1. CuAlSe2(110)/RbLaS2(10-11) stack: r²SCAN+rVV10 interface separation energy 0.373 J m⁻², shortest nearest-neighbor distance across the interface 2.24 angstrom, interface dipole (ID) 1.52 eV
2. GdNbO4(110) covered by MgS(100), coincidence cell 2: r²SCAN+rVV10 with HSE06 band edges (remark: 4f levels left out) VBO (film relative to the substrate) 1.53 eV, CBO (film relative to the substrate) 0.173 eV
3. AlAs(001) covered by TiSi2: r²SCAN interfacial energy per unit area (γ_int) 1.51 J m⁻²
4. monolayer GeS on Mo(100): r²SCAN+rVV10 (remark: the sheet didn't stay whole) W_ad (unrelaxed) 4.85 J m⁻², vertical separation d_z at the interface 1.55 angstrom, WF of the contact 3.91 eV, vacuum level change (sheet-covered minus bare surface) 0.337 eV
5. In(110)/TiO2(112) (I41/amd) stack: r²SCAN+rVV10 shortest nearest-neighbor distance across the interface 2.26 angstrom, interface dipole (ID) -1.30 eV
6. HfSe2(0001)/BaZnOS(010) stack: r²SCAN+rVV10 interface separation energy 0.247 J m⁻², shortest nearest-neighbor distance across the interface 3.17 angstrom, interface dipole (ID) -0.0117 eV
7. CuGaS2(110)/Cu2SiS3(010) stack: r²SCAN+rVV10 interface separation energy 1.39 J m⁻², shortest nearest-neighbor distance across the interface 2.20 angstrom, interface dipole (ID) -0.436 eV
8. BaSnO3(100) covered by Ca2Si(100): r²SCAN+rVV10 with HSE06 band edges VBO (film relative to the substrate) 3.57 eV, CBO (film relative to the substrate) 1.66 eV
9. Fm-3m NdS(100) on R-3m NaYS2(0001), fit 2: r²SCAN+rVV10 with HSE06 band edges (remark: this method failed a lab check: a barrier's change between two metals on one substrate; 4f levels left out) electron Schottky barrier 0.227 eV, hole Schottky barrier 2.95 eV
10. interface of In0.5625Al0.4375As0.9375Sb0.0625 with Hg0.125Zn0.875S0.375Te0.625, pseudomorphic on InAs0.3125P0.6875(110): HSE06 + SOC VBO (first layer relative to the second layer) 0.166 eV, calculated energy gap of the first layer 1.11 eV, calculated energy gap of the second layer 1.48 eV
11. SbI3/TiNBr heterobilayer: r²SCAN+rVV10 with HSE06 band edges CBO (top layer relative to the bottom layer) 1.31 eV
12. MnSb(10-10)/NaBr(100) stack, coincidence cell 2: r²SCAN+rVV10 (remark: this method failed a lab check: work of separation) interface separation energy 0.168 J m⁻²
13. SiO2(001) (P41212) covered by AgYTe2(001): r²SCAN+rVV10 with HSE06 band edges VBO (film relative to the substrate) 4.01 eV, CBO (film relative to the substrate) -2.10 eV
14. Al(100)/RbI(110), coincidence cell 3: r²SCAN+rVV10 with HSE06 band edges (remark: this method failed a lab check: a barrier's change between two metals on one substrate) electron Schottky barrier 2.20 eV, hole Schottky barrier 2.40 eV
15. Ge2Sb2Te5(0001)/GaSb(111)A stack: r²SCAN+rVV10 interface separation energy 0.466 J m⁻², shortest nearest-neighbor distance across the interface 2.87 angstrom, interface dipole (ID) 0.207 eV
16. Sc2Se3(001)/SrTiO3(110) stack: r²SCAN+rVV10 interface separation energy 1.33 J m⁻², shortest nearest-neighbor distance across the interface 1.91 angstrom, interface dipole (ID) 0.0756 eV
17. interface of In0.125Al0.125Ga0.75Sb with AlAs1−xSbx (x = 0.875), pseudomorphic on GaSb(001): HSE06 + SOC CBO (second layer relative to the first layer) 0.376 eV, VBO (first layer relative to the second layer) 0.498 eV, calculated energy gap of the first layer 0.634 eV, calculated energy gap of the second layer 1.51 eV
18. Im-3m Na(110) on Cmc21 Si2N2O(110): r²SCAN+rVV10 shortest nearest-neighbor distance across the interface 2.25 angstrom, interface dipole (ID) -2.02 eV
19. Pt6Si5(001)/B6As(0001) stack, coincidence cell 2: r²SCAN+rVV10 (remark: this method failed a lab check: work of separation) interface separation energy 3.39 J m⁻²
20. wülfingite (Zn(OH)2): r²SCAN+rVV10 E_f -1.30 eV/atom; vs measured: formation enthalpy -642 kJ/mol (298 K)
21. RbO(011)/SiC2N4(100) stack, coincidence cell 2: r²SCAN+rVV10 interface separation energy 0.502 J m⁻², shortest nearest-neighbor distance across the interface 2.94 angstrom
22. Pt(111)/SrHg(111) stack: r²SCAN+rVV10 interface separation energy 2.83 J m⁻², shortest nearest-neighbor distance across the interface 2.77 angstrom, contact potential difference 2.80 eV
23. interface of AlxGa1−xSb (x = 0.0625) with AlxGa1−xSb (x = 0.25), pseudomorphic on InAs(001): HSE06 + SOC CBO (second layer relative to the first layer) 0.164 eV, VBO (first layer relative to the second layer) 0.0827 eV, calculated energy gap of the first layer 0.652 eV, calculated energy gap of the second layer 0.898 eV
24. Au(111)/NdRhO3(100) stack: r²SCAN+rVV10 (remark: this method failed a lab check: work of separation) interface separation energy 1.30 J m⁻²